DFT results

Q: What does GFN1-xTB (tight binding) give for hexagonal HfV4C3 in No. 194 (uniaxial [0001] strain of +2%, laterally clamped) (remark: doubtful: it relaxed to a cell whose proportions differ from the given one's by over 8%)?
A: The strain energy E_s is 4.170 meV/atom and the stress along the uniaxial loading direction (positive for tension) is 5.200 GPa.

Q: What does DFT-PBEsol give for rhombohedral Zn2SnGeO6 in No. 146?
A: The volume per atom is 10.4 Å^3/atom.